Computed values

crystal, space group, functional, bulk-to-shear modulus ratio, longitudinal elastic wave velocity (v_l) [km s⁻¹], transverse acoustic velocity [km s⁻¹], mean sound velocity v_m [km s⁻¹], Debye temperature T_D [K], theoretical minimum κ_L [W/(m K)]
triclinic C7H9AgF4O4S2, P-1, r2SCAN+rVV10, 2.91, 3.26, 1.58, 1.78, 241, 0.74
orthorhombic AlBa3S4Br, Pnma, r2SCAN+rVV10, 1.95, 4.23, 2.33, 2.60, 255, 0.54
triclinic C11H21O2P, P-1, r2SCAN+rVV10, 2.02, 3.75, 2.05, 2.28, 336, 1.1
cubic AgY5Se8, F-43m, r2SCAN+rVV10, 4.15, 3.96, 1.69, 1.91, 185, 0.43